Li2RhGa in F-43m, neutral Rh-on-Ga antisite, 32-atom cell / r2SCAN meta-GGA / average nearest-neighbor outward relaxation at the defect site: 0.007 Å / largest host-atom relaxation distance: 0.043 Å
Pd4Ag5 in I4/mmm, (001) surface, 4.0 Å film / r2SCAN meta-GGA / specific surface energy: 1.4 J m-2
fluorite-type In2Au, Mn_In, on 1 of 16 sublattice sites / DFT (PBEsol) / mean density of states in a window of roughly ±0.4 eV centred on EF: 0.358 states/eV per atom / spin polarization near the Fermi level: -6.17 % / total magnetic moment per cell: 4.356 μB / largest local spin magnetic moment μ_spin: 4.188 μB
Ga2Na2GeS6 in Fdd2, Si_Ge, on 1 of 4 sublattice sites / MACE-MPA-0+D3(BJ) (machine-learned potential) / substitution energy: -1.0 eV
Ru3WTi4 in P4/mmm / DFT (PBEsol) / single-crystal elastic constant C33: 385.4 GPa / single-crystal elastic constant C44: 91.94 GPa / Poisson's ratio from the Hill-averaged bulk and shear moduli: 0.304 / vL (polycrystal): 6.103 km/s / shear sound speed (polycrystalline): 3.237 km/s / elastic Debye temperature θD: 441.8 K
Ga7PAs2Sb4 in Imm2, V_Ga^{0} (site 6 of 7), relative to the pure elements, supercell of 28 atoms / DFT (PBEsol) (remark: doubtful) / E_form: 3.0 eV
Co4RuFeSc2C2 in I4/mmm / DFT (PBEsol) / B0: 236 GPa
(11-20) Bi2PtSe surface in R-3m, d_slab = 7.9 Å / HSE06 hybrid DFT / electron work function: 4.3 eV
Tl2Pd3Se2 in R-3m / DFT (PBEsol) / E_f: -0.4 eV atom⁻¹
lead orthogermanate in Fddd / HSE06 hybrid DFT / hole conductivity effective mass (directional harmonic mean): 0.944 m_e / frequency of the highest optical mode at Γ in the computed cell: 747.8 1/cm
Ga7P2As3Sb2 in R3m / DFT-LDA (remark: doubtful: it includes the strain energy of another functional's geometry) / E_f: -0.3 eV atom⁻¹
AlCoRh2, (11-20) slab, thickness ~8 Å, Pt replacing the outermost Al atoms / HSE06 hybrid DFT / magnetization M: 0.9 μ_B/atom
Pd3La3Ge in Imm2 / r²SCAN+SOC (remark: doubtful: it includes the strain energy of another functional's geometry) / E_f: -0.9 eV atom⁻¹
MoGeSi in P4/nmm, (100) surface, 8.5 Å film / DFT-LDA / mean density of states in a window of roughly ±0.2 eV centred on EF: 0.508 states/eV per atom
(100) Ni3Mn surface in I4/mmm, d_slab = 7.0 Å / PET-OMat-S (machine-learned potential) / specific surface energy: 2.3 J m-2
MgAg4Al2 in R-3m, (0001) surface, 6.9 Å film / HSE06 hybrid DFT (remark: doubtful: it includes the strain energy of another functional's geometry) / specific surface energy: 0.7 J m-2
(110) TcCs2Br6 surface in Fm-3m, d_slab = 3.7 Å / r2SCAN meta-GGA / specific surface energy: 0.1 J m-2
CdZnSi2As4 in C2 / DFT (PBEsol) / me*: 0.07 m_e
In10NiLa2 in I4/mmm, V_La^{0}, calculated in a cell of 26 atoms / r²SCAN+SOC (remark: doubtful) / mean density of states in a window of roughly ±0.4 eV centred on EF: 0.303 states/eV per atom
Ir2SrSi2 in I4/mmm, Si_Ir^{0}, calculated in a cell of 45 atoms / DFT-LDA / mean density of states in a window of roughly ±0.4 eV centred on EF: 0.339 states/eV per atom
La5SiTe4 in I4/m / DFT (PBEsol) / mean density of states in a window of roughly ±0.4 eV centred on EF: 0.555 states/eV per atom
Ni3PtCo in R3m / r2SCAN meta-GGA / mean density of states in a window of roughly ±0.2 eV centred on EF: 1.129 states/eV per atom / spin polarization near the Fermi level: -74.63 % / largest local spin magnetic moment μ_spin: 1.953 μB
HfPt2Ni in P4/mmm, Fe substituting for Hf, 1 in 8 / DFT (PBEsol) / substitution energy: 3.0 eV
GdRbO2 in R-3m / HSE06 hybrid DFT / computed bandgap: 4.6 eV
AuSr4N2I in R-3m, Te_I, on 1 of 4 sublattice sites / DFT (PBEsol) / substitution energy: 1.7 eV
TlGaO2 in Ima2 / MACE-MPA-0 (machine-learned potential) / E_f: -1.5 eV atom⁻¹
Pd2TiSc in P4/mmm, V_Pd^{0}, relative to the pure elements, supercell of 32 atoms / DFT-LDA (remark: doubtful: it includes the strain energy of another functional's geometry) / E_form: 2.3 eV
SrNiAl2 in R3m, (11-20) surface, 6.3 Å film / HSE06 hybrid DFT / computed bandgap: 0.0 eV
CdMgS2 in R3m / r2SCAN meta-GGA / computed lowest direct band-gap energy E_dir: 2.249 eV
RuCoNiAl in I-4m2, neutral Ni-on-Ru antisite, 32-atom cell, from the pure elements / PET-OMat-S (machine-learned potential) / E_form: -0.5 eV
Rh2W in I4_1/amd / SG4 (remark: doubtful: it includes the strain energy of another functional's geometry) / E_f: -0.2 eV atom⁻¹
FrLuS2 in R-3m, (11-20) surface, 7.9 Å film / sX-LDA (remark: doubtful: it includes the strain energy of another functional's geometry) / specific surface energy: 0.6 J m-2